First-principles data

Within WC, TaWPd₆ [Cmmm] (remark: doubtful: it includes the strain energy of another functional's geometry) is found to have a mixing energy relative to TaPd₃ and WPd₃ in the I4/mmm structure of -5.539 meV/atom.